bare Cu(110), surface Cu atom (bonded to H and 7 Cu; level with the adsorbate-free surface's top heavy atom; one of 2 alike) beside the adsorbed product of the step H2 → H* + H* (H2 dissociates at a bond to H), coverage 0.93 per nm² by RPBE ΔSCF on r2SCAN+rVV10 geometries (remark: the product may have lower forms) => Cu 2p3/2 core-level binding energy relative to EF (calibrated against one experimental peak) 932.61 eV, Cu 2p3/2 binding energy shift relative to the substrate peak -0.20 eV